With DFT-r2SCAN, we obtain for Ca1 Sr4 (space group R-3m) (remark: metallic, and in good metals electrons carry most of the heat) a κ_min of 0.24 W/(m·K).

Calculations on Ag2 Ga3 In1 (space group R-3m) with DFT-r2SCAN yield a computed E_gap of 0.00 eV.

Calculations on Ba2 Bi3 Zn2 (space group Cmcm) with r2SCAN+rVV10 yield a B0 of 37 GPa.

With DFT-r2SCAN, we obtain for Ag1 Al2 Pd9 (space group P4/mmm) a Fermi-level DOS projected onto Pd 4d orbitals (per eV per Pd atom) of 0.86, a Fermi-level DOS projected onto Ag 4d orbitals (per eV per Ag atom) of 0.15 and a Fermi-level DOS projected onto Al 3p orbitals (per eV per Al atom) of 0.14.

With r2SCAN+rVV10, we obtain for K2 Pb2 S2 Te1 (space group C2/m) a VB1–VB2 splitting of 0.19 eV.

Calculations on Ga3 Mg2 Pd2 (space group C2/m) with DFT-r2SCAN yield an unscreened intraband plasma energy of 5.59 eV, a smallest eigenvalue of the unscreened plasma frequency tensor of 4.40 eV, an energy of the lowest-lying plasmon of 14.45 eV, a localized surface plasmon resonance quality factor −ε1/ε2 at 633 nm of 0.38, a solar absorptance αs (opaque) of 33 % and a visible light transmittance of a 10 nm film of 23 %.

Calculations on Bi3 Pt2 Sr2 (space group C2/m) with r2SCAN+rVV10 yield a lightness in the CIE L*a*b* color space of 79, an a* coordinate in CIELAB color space of 0.00, a b* (CIELAB color) of 8 and a CIELAB chroma C* of 8.

Calculations on K2 Po5 (space group C2/m) with DFT-HSE06 yield a computed band-gap energy (incl. SOC) of 0.00 eV.

With DFT-r2SCAN, we obtain for Co2 Ni1 (space group Immm) an unsigned quadrupole coupling constant (QCC) of Ni of 4.00 MHz and a highest nuclear quadrupole resonance frequency of nickel of 2.08 MHz.

With r2SCAN+rVV10, we obtain for Mg(SCN)2·4H2O (space group P21/c) a VB1–VB2 splitting of 0.00 eV.

Calculations on Li2Cd3(SeO3)4 (space group P-1) with r2SCAN shifted to the HSE06 gap yield a 589 nm refractive index along an indicatrix axis inclined at 25° to a of 1.81, an index of refraction at 589 nm for light polarized almost perpendicular to the ac-plane of 1.86 and a n(589 nm) at 22° from c of 1.87.

Calculations on Ce1 Ga1 Zn1 (space group P63/mmc) with DFT-r2SCAN yield a volume of 22.1 Å^3/atom.